{"formula": "LaMo2Si2B", "sg": "P4/mmm", "xc": "PBEsol, Reuss's bound at 300 K", "B_R (300 K, PBEsol) [GPa]": 152.1}
{"formula": "MoH2", "sg": "P6_3mc", "xc": "PBEsol, Reuss's bound at 300 K", "B_R (300 K, PBEsol) [GPa]": 198}
{"formula": "rock salt YS", "xc": "PBEsol, Reuss's bound at 300 K", "B_R (300 K, PBEsol) [GPa]": 99, "lab value": "bulk modulus = 96.95 GPa"}
{"formula": "Tm2Cd6Zn", "sg": "C2/m", "xc": "PBEsol, Reuss's bound at 300 K", "B_R (300 K, PBEsol) [GPa]": 67.4}
{"formula": "Tm2Cd4Zn3", "sg": "C2/m", "xc": "PBEsol, Reuss's bound at 300 K", "B_R (300 K, PBEsol) [GPa]": 68.8}
{"formula": "Zr5ZnSn3", "sg": "P6_3/mcm", "xc": "PBEsol, Reuss's bound at 300 K", "B_R (300 K, PBEsol) [GPa]": 114.6}
{"formula": "Ta2CrB2", "sg": "P4/mbm", "xc": "PBEsol, Reuss's bound at 300 K", "B_R (300 K, PBEsol) [GPa]": 289}
{"formula": "ThOsPO", "sg": "P4/nmm", "xc": "PBEsol, Reuss's bound at 300 K", "B_R (300 K, PBEsol) [GPa]": 177}
{"formula": "LuIr2BeB", "sg": "I4mm", "xc": "PBEsol, Reuss's bound at 300 K", "B_R (300 K, PBEsol) [GPa]": 148.9}
{"formula": "Cu5ZnAl3", "sg": "P-62m", "xc": "PBEsol, Reuss's bound at 300 K", "B_R (300 K, PBEsol) [GPa]": 125}
{"formula": "KAu2Si2", "sg": "I4/mmm", "xc": "PBEsol, Reuss's bound at 300 K", "B_R (300 K, PBEsol) [GPa]": 70.2}
{"formula": "spinel CuHf2S4", "xc": "PBEsol, Reuss's bound at 300 K", "B_R (300 K, PBEsol) [GPa]": 100.4}
{"formula": "Li4SrP2", "sg": "R-3m", "xc": "PBEsol, Reuss's bound at 300 K", "B_R (300 K, PBEsol) [GPa]": 40.9}
{"formula": "TaPdPt2", "sg": "I4/mmm", "xc": "PBEsol, Reuss's bound at 300 K", "B_R (300 K, PBEsol) [GPa]": 269.5}
{"formula": "PdAg4Zn4In", "sg": "P4mm", "xc": "PBEsol, Reuss's bound at 300 K", "B_R (300 K, PBEsol) [GPa]": 103}
{"formula": "DyMgIn", "sg": "P-62m", "xc": "PBEsol, Reuss's bound at 300 K", "B_R (300 K, PBEsol) [GPa]": 56.7}
{"formula": "Ca3Au3PbAs2", "sg": "P-62m", "xc": "PBEsol, Reuss's bound at 300 K", "B_R (300 K, PBEsol) [GPa]": 65}
{"formula": "ZrNbSi", "sg": "I4/mmm", "xc": "PBEsol, Reuss's bound at 300 K", "B_R (300 K, PBEsol) [GPa]": 157}
{"formula": "Li2BiSe2Br", "sg": "R3m", "xc": "PBEsol, Reuss's bound at 300 K", "B_R (300 K, PBEsol) [GPa]": 27.9}
{"formula": "InGe3Si6", "sg": "I-4m2", "xc": "PBEsol, Reuss's bound at 300 K", "B_R (300 K, PBEsol) [GPa]": 75}
{"formula": "YRu2B2", "sg": "Fddd", "xc": "PBEsol, Reuss's bound at 300 K", "B_R (300 K, PBEsol) [GPa]": 186.9}
{"formula": "YSiB", "sg": "P-6m2", "xc": "PBEsol, Reuss's bound at 300 K", "B_R (300 K, PBEsol) [GPa]": 130}
{"formula": "Nb7B6C3", "sg": "Cmmm", "xc": "PBEsol, Reuss's bound at 300 K", "B_R (300 K, PBEsol) [GPa]": 288.6}
{"formula": "WPdP8", "sg": "P-31c", "xc": "PBEsol, Reuss's bound at 300 K", "B_R (300 K, PBEsol) [GPa]": 154.8}
{"formula": "ZrSi", "sg": "Fm-3m", "xc": "PBEsol, Reuss's bound at 300 K", "B_R (300 K, PBEsol) [GPa]": 117.8}
{"formula": "Ag3Tl7", "sg": "P63mc", "xc": "PBEsol, Reuss's bound at 300 K", "B_R (300 K, PBEsol) [GPa]": 37.3}
{"formula": "TbTl", "sg": "Pm-3m", "xc": "PBEsol, Reuss's bound at 300 K", "B_R (300 K, PBEsol) [GPa]": 59.5}
{"formula": "Mo2P3", "sg": "P-6m2", "xc": "PBEsol, Reuss's bound at 300 K", "B_R (300 K, PBEsol) [GPa]": 168.8}
{"formula": "Tl4Te3", "sg": "I-43d", "xc": "PBEsol, Reuss's bound at 300 K", "B_R (300 K, PBEsol) [GPa]": 31.1}
{"formula": "ZnHf(BO3)2", "sg": "R-3", "xc": "PBEsol, Reuss's bound at 300 K", "B_R (300 K, PBEsol) [GPa]": 149}
{"formula": "Ga3Si5P2", "sg": "R3m", "xc": "PBEsol, Reuss's bound at 300 K", "B_R (300 K, PBEsol) [GPa]": 82.4}
{"formula": "PrMgPdZn3", "sg": "Amm2", "xc": "PBEsol, Reuss's bound at 300 K", "B_R (300 K, PBEsol) [GPa]": 78.5}